Calculated properties

## outward diffusion of N at the Ni/Si-terminated NiSi(010) surface, axes b < a < c, 1.7 N atoms/nm², from its most stable site up to 2.15 Å deep to that on the surface
rev-vdW-DF2 + harmonic transition-state theory results
remark: not checked against measurements; a host atom moved far off its site; metastable, as a structure with a displaced host atom lies lower; a whole plane shifted sideways, so it may depend on the slab's size
base-10 logarithm of the rate constant in s⁻¹ at 200 °C: 12.4
base-10 logarithm of the rate constant in s⁻¹ at 300 °C: 12.5
base-10 logarithm of the rate constant in s⁻¹ at 400 °C: 12.5

## bare monoclinic ZrO2(-111), Si atom (in CH3Cl2Si; bonded to C and 2 Cl, and to O of the surface) of reacted SiMeCl3 (split into CH3Cl2Si (on O and Zr) and Cl (on Zr)), coverage 0.75 per nm²
r²SCAN ΔSCF on r²SCAN+rVV10 geometries results
remark: not checked against measurements; other products may be lower
core-level Si 2p3/2 binding-energy shift (relative to Si bonded to C and 3 Cl in gaseous SiMeCl3): -1.13 eV
initial-state part of the Si 2p3/2 shift (relative to Si bonded to C and 3 Cl in gaseous SiMeCl3): -0.03 eV
final-state (screening) part of the Si 2p3/2 shift (relative to Si bonded to C and 3 Cl in gaseous SiMeCl3): -1.10 eV

## non-crystalline GeSe2, one Kr atom, at the migration bottleneck of one glass model, centred 2.32 Å from the nearest atom before gas insertion, tightest contact 3.37 Å from guest Kr to host Se
r²SCAN on r²SCAN+rVV10 geometries results
remark: not checked against measurements; a learned potential made the glass
gas permeation barrier, taken as the maximum insertion energy along the easiest path through the glass with respect to the free gas: 1.03 eV
activation energy for diffusion, from the most stable site to the top of the easiest path through the glass: 1.08 eV

## aqueous [MoO3(C6H5O)(OH)]²⁻, distorted trigonal bipyramidal, singlet, ligand bound by 1 phenolic O; ligand, in any protonation state: phenolate
ωB97M-V/SMD//B3LYP-D4 with no outer waters results
HOMO eigenvalue: -7.721 eV
LUMO energy (may be a diffuse state): 1.029 eV
solvation energy ΔE_solv in implicit solvent: -812.8 kJ/mol
dipole moment in the center-of-mass frame: 11.22 D

## non-crystalline In-Zn oxide of metal composition In:Zn = 1:2, O atom (neighbours Zn at 1.95 Å (which has 4 O), In at 2.02 Å (5 O), In at 2.04 Å (4 O); 2.39 Å from the defect) at an O vacancy (charge +2; the missing O was bonded to 3 In and 1 Zn; nearest metals In at 2.3 Å, Zn at 2.5 Å, In at 2.7 Å, In at 3.2 Å and In at 3.3 Å)
r²SCAN with half a core hole results
remark: such values missed their lab check; a learned potential made the glass
O K-edge XANES onset shift (same atom, with defect minus without): 0.01 eV
O K-edge NEXAFS centroid shift referenced to the same atom without the defect: -0.14 eV

## gas-phase ligand exchange Ru(CH3)Cp(CO)2 + SiH3N(CH3)2 → Ru(N(CH3)2)Cp(CO)2 + SiH3CH3
transition-state theory with Eckart tunneling on r²SCAN-D4//ωB97X-D3(BJ) results
remark: not checked against measurements
base-10 logarithm of the limiting high-pressure rate constant k_∞ in cm³ molecule⁻¹ s⁻¹ at 100 °C: -49.5
base-10 logarithm of the limiting high-pressure rate constant k_∞ in cm³ molecule⁻¹ s⁻¹ at 200 °C: -42.6
base-10 logarithm of the limiting high-pressure rate constant k_∞ in cm³ molecule⁻¹ s⁻¹ at 300 °C: -38.0
base-10 logarithm of the limiting high-pressure rate constant k_∞ in cm³ molecule⁻¹ s⁻¹ at 400 °C: -34.8

## reaction Ni(Cp)* → Ni(cyclo[CCHCHCHCH])* + H* on Al-terminated Ni2Al3(10-11)
r²SCAN+rVV10//rev-vdW-DF2 results
remark: this method puts whole depositions too far uphill
reaction energy for separately adsorbed reactants and products: 0.27 eV

## the gas-phase protolysis Sn(CH3)4 + CH3OH → Sn(CH3O)(CH3)3 + CH4
r²SCAN-D4//ωB97X-D3(BJ) results
298 K reaction enthalpy: -60.8 kJ/mol

## T-phase (P42/nmc) HfO2 (100) film with 8 layers of metal ions and vacuum on both sides, Miller indices referred to a 3.6 × 3.6 × 5.2 Å cell, NH substituted for O, 1 per 37 Å² surface cell on each side
r²SCAN+rVV10 results
remark: not checked against measurements; it may have no barrier to the lower form; only metastable
diagonal component of the surface stress tensor along the 5.16 Å cell edge (tension positive): 1.82 N/m
τ_⊥ (surface stress normal to the 5.16 Å cell edge, tension positive): 7.54 N/m
magnitude of the surface shear stress along the 5.16 Å cell edge: 0.20 N/m

## titanium-doped rutile GeO2 (P42/mnm), 4.17% Ge-site substitution, 1.5×10²¹ cm⁻³, neutral dopants in a periodic supercell, undoped r2SCAN lattice parameters, without SOC
DFT (r2SCAN) results
remark: not checked against measurements
average energy of the lowest Ti d-like level in the conduction band referenced to the VBM: 2.69 eV
lower band edge of the lowest Ti d resonance in the conduction band, referenced to the valence band maximum: 2.68 eV
lowest Ti d conduction-band resonance, upper edge above the VBM: 2.70 eV
lowest CB Ti d level occupation: 0.0 %
localization on Ti of the lowest Ti d level in the CB: 85 %

## gaseous TMDSO, name: 1,1,3,3-tetramethyldisiloxane
binary-encounter-Bethe (BEB) theory on G0W0 levels//ωB97X-D3(BJ) results
remark: not checked against measurements
electron-impact total ionization cross section (TICS) at 100 eV: 20.6 Å²
electron-impact total ionization cross section (TICS) at 200 eV: 16.1 Å²
electron-impact total ionization cross section (TICS) at 500 eV: 9.31 Å²
electron-impact total ionization cross section (TICS) at 1000 eV: 5.61 Å²

## single Nb adatom on clean AlN(10-10)
r²SCAN+rVV10 results
remark: functionals disagree on its spin
closest N separation at the energetically most favourable adsorption site: 2.15 angstrom
height h at the preferred adsorption site, above the top atom of the clean surface: 1.61 angstrom
Bader charge at the preferred adsorption site: 0.41 e
Hirshfeld spin moment (absolute value) of the adsorbed atom at its global-minimum adsorption site: 2.25 Bohr magnetons